Calculated properties

H2O adsorbed on bare Pt(111), coverage 0.94 per nm², intact by r2SCAN+rVV10 => shortest interfacial O-Pt bond, adsorbate O to substrate Pt 2.32 angstrom, largest change in O-H bond length on adsorption 0.008 angstrom